crystal	space group	functional	remark	E_f [eV atom⁻¹]
In4AlP4Sb	Cm	r2SCAN meta-GGA	-	-0.35
LuAg4	I4/m	vdW-DF	doubtful: it includes the strain energy of another functional's geometry	-0.15